Relaxed structures from a DFT study of Mn substituting for Cu at the Σ5 (310)[001] symmetric tilt grain boundary in fcc Cu; one Mn atom per 0.20 nm² of boundary, pulled along its normal at 0 K with the lateral lattice held, 40-site bicrystal 3.6 Å across at its narrowest with boundaries 12 Å apart

They can include metastable forms, forms that only their symmetry keeps from distorting, and reference structures, such as a clean host or a free molecule. Many lattices were held, and may come from another functional. Learned potentials proposed many of the starting structures, and made any amorphous part.

A periodic cell (38 Cu and 2 Mn atoms, net moment 8.8 μB), relaxed in RPBE with the lattice held, which leaves a tensile stress of 10.4 GPa along z:
40
Lattice="3.6801 0 0 0 5.8187 0 0 0 26.1024" pbc="T T T"
Cu 0.917 0.913 -0.001
Mn 2.757 4.768 0.004
Cu 0.917 3.134 1.295
Cu 2.757 1.36 1.836
Cu 0.917 5.458 2.373
Cu 2.757 3.737 3.089
Cu 0.917 1.977 3.712
Cu 2.757 0.25 4.327
Cu 0.916 4.341 4.95
Cu 2.756 2.6 5.59
Cu 0.917 0.863 6.21
Cu 2.757 4.95 6.841
Cu 0.916 3.213 7.461
Cu 2.756 1.473 8.102
Cu 0.916 5.564 8.724
Cu 2.756 3.836 9.339
Cu 0.917 2.078 9.962
Cu 2.756 0.356 10.675
Cu 0.916 4.454 11.215
Cu 2.756 2.679 11.756
Mn 0.916 1.045 13.051
Cu 2.756 4.9 13.05
Cu 2.756 2.679 14.345
Cu 0.916 4.454 14.887
Cu 2.756 0.356 15.424
Cu 0.916 2.078 16.14
Cu 2.756 3.837 16.762
Cu 0.916 5.564 17.378
Cu 2.756 1.473 18
Cu 0.917 3.214 18.64
Cu 2.756 4.951 19.261
Cu 0.917 0.864 19.891
Cu 2.756 2.601 20.512
Cu 0.916 4.341 21.152
Cu 2.757 0.25 21.775
Cu 0.917 1.978 22.39
Cu 2.757 3.737 23.012
Cu 0.917 5.458 23.728
Cu 2.757 1.361 24.266
Cu 0.917 3.136 24.807

A periodic cell (38 Cu and 2 Mn atoms, net moment 8.8 μB), relaxed in RPBE with the lattice held, which leaves a tensile stress of 12.8 GPa along z:
40
Lattice="3.6801 0 0 0 5.8187 0 0 0 26.8208" pbc="T T T"
Mn 2.755 4.782 0.003
Cu 0.914 3.146 1.33
Cu 2.754 1.367 1.902
Cu 0.914 5.467 2.445
Cu 2.754 3.739 3.186
Cu 0.913 1.984 3.814
Cu 2.753 0.256 4.45
Cu 0.913 4.344 5.09
Cu 2.752 2.604 5.742
Cu 0.913 0.866 6.378
Cu 2.753 4.952 7.027
Cu 0.914 3.214 7.663
Cu 2.753 1.474 8.314
Cu 0.913 5.562 8.956
Cu 2.752 3.833 9.591
Cu 0.914 2.078 10.219
Cu 2.753 0.351 10.962
Cu 0.913 4.451 11.503
Cu 2.753 2.672 12.075
Mn 0.914 1.038 13.409
Cu 2.754 4.882 13.407
Cu 2.755 2.672 14.741
Cu 0.914 4.45 15.314
Cu 2.755 0.351 15.854
Cu 0.915 2.077 16.596
Cu 2.754 3.834 17.224
Cu 0.915 5.564 17.86
Cu 2.754 1.475 18.502
Cu 0.915 3.215 19.152
Cu 2.755 4.953 19.788
Cu 0.916 0.869 20.438
Cu 2.754 2.607 21.073
Cu 0.915 4.347 21.725
Cu 2.754 0.258 22.366
Cu 0.914 1.986 23.002
Cu 2.754 3.742 23.63
Cu 0.915 5.469 24.37
Cu 2.754 1.371 24.913
Cu 0.914 3.149 25.486
Cu 0.914 0.937 26.818

A periodic cell (38 Cu and 2 Mn atoms, net moment 8.8 μB), relaxed in RPBE with the lattice held, which leaves a tensile stress of 14.5 GPa along z:
40
Lattice="3.6801 0 0 0 5.8187 0 0 0 27.5393" pbc="T T T"
Mn 2.752 4.811 0.005
Cu 0.913 3.176 1.373
Cu 2.752 1.389 1.966
Cu 0.912 5.487 2.533
Cu 2.753 3.753 3.287
Cu 0.913 1.998 3.918
Cu 2.754 0.267 4.574
Cu 0.914 4.351 5.233
Cu 2.754 2.61 5.896
Cu 0.914 0.868 6.547
Cu 2.754 4.95 7.216
Cu 0.914 3.208 7.866
Cu 2.754 1.467 8.528
Cu 0.914 5.551 9.19
Cu 2.753 3.821 9.844
Cu 0.913 2.064 10.476
Cu 2.753 0.33 11.239
Cu 0.913 4.427 11.796
Cu 2.753 2.647 12.387
Mn 0.912 1.006 13.735
Cu 2.753 4.837 13.769
Cu 2.752 2.631 15.136
Cu 0.912 4.418 15.735
Cu 2.751 0.323 16.3
Cu 0.912 2.06 17.056
Cu 2.752 3.814 17.685
Cu 0.912 5.546 18.342
Cu 2.752 1.463 19.003
Cu 0.912 3.205 19.666
Cu 2.753 4.948 20.317
Cu 0.913 0.866 20.986
Cu 2.751 2.608 21.637
Cu 0.912 4.351 22.3
Cu 2.752 0.268 22.961
Cu 0.912 2.001 23.616
Cu 2.753 3.757 24.246
Cu 0.912 5.491 25.008
Cu 2.751 1.396 25.565
Cu 0.913 3.18 26.164
Cu 0.912 0.979 27.534

A periodic cell (38 Cu and 2 Mn atoms, net moment 8.9 μB), relaxed in RPBE with the lattice held, which leaves a tensile stress of 15.6 GPa along z:
40
Lattice="3.6801 0 0 0 5.8187 0 0 0 28.2577" pbc="T T T"
Cu 0.922 3.223 1.419
Cu 2.763 1.429 2.035
Cu 0.922 5.523 2.63
Cu 2.762 3.781 3.391
Cu 0.922 2.028 4.025
Cu 2.763 0.292 4.696
Cu 0.922 4.369 5.377
Cu 2.762 2.625 6.051
Cu 0.922 0.88 6.713
Cu 2.762 4.956 7.403
Cu 0.923 3.209 8.069
Cu 2.762 1.464 8.742
Cu 0.922 5.542 9.421
Cu 2.762 3.809 10.093
Cu 0.923 2.054 10.727
Cu 2.762 0.311 11.494
Cu 0.923 4.407 12.085
Cu 2.763 2.614 12.693
Mn 0.923 0.974 14.094
Cu 2.763 4.784 14.127
Cu 2.763 2.597 15.546
Cu 0.923 4.393 16.163
Cu 2.763 0.298 16.759
Cu 0.922 2.04 17.519
Cu 2.763 3.793 18.15
Cu 0.923 5.529 18.822
Cu 2.762 1.451 19.504
Cu 0.923 3.197 20.176
Cu 2.762 4.943 20.843
Cu 0.923 0.867 21.531
Cu 2.762 2.613 22.197
Cu 0.923 4.359 22.87
Cu 2.762 0.282 23.549
Cu 0.923 2.018 24.223
Cu 2.763 3.772 24.856
Cu 0.923 5.515 25.62
Cu 2.762 1.419 26.214
Cu 0.923 3.213 26.825
Mn 2.762 4.849 28.239
Cu 0.922 1.04 28.255

A periodic cell (38 Cu and 2 Mn atoms, net moment 8.9 μB), relaxed in RPBE with the lattice held, which leaves a tensile stress of 15.8 GPa along z:
40
Lattice="3.6801 0 0 0 5.8187 0 0 0 28.4373" pbc="T T T"
Cu 0.921 3.245 1.425
Cu 2.761 1.446 2.046
Cu 0.921 5.539 2.653
Cu 2.761 3.792 3.411
Cu 0.92 2.039 4.046
Cu 2.76 0.301 4.723
Cu 0.921 4.374 5.407
Cu 2.762 2.629 6.085
Cu 0.921 0.88 6.753
Cu 2.76 4.955 7.445
Cu 0.92 3.207 8.113
Cu 2.76 1.461 8.79
Cu 0.92 5.535 9.474
Cu 2.76 3.798 10.152
Cu 0.92 2.045 10.785
Cu 2.76 0.299 11.544
Cu 0.919 4.392 12.152
Cu 2.759 2.593 12.77
Mn 0.921 0.962 14.211
Cu 2.76 4.764 14.211
Cu 2.761 2.591 15.652
Cu 0.92 4.389 16.268
Cu 2.761 0.294 16.876
Cu 0.921 2.039 17.634
Cu 2.762 3.793 18.269
Cu 0.92 5.53 18.946
Cu 2.762 1.453 19.63
Cu 0.921 3.2 20.305
Cu 2.761 4.948 20.974
Cu 0.922 0.872 21.667
Cu 2.761 2.621 22.335
Cu 0.921 4.367 23.012
Cu 2.761 0.292 23.695
Cu 0.921 2.027 24.369
Cu 2.762 3.782 25.005
Cu 0.922 5.527 25.772
Cu 2.762 1.433 26.371
Cu 0.922 3.228 26.983
Cu 0.92 1.062 28.431
Mn 2.761 4.866 28.395
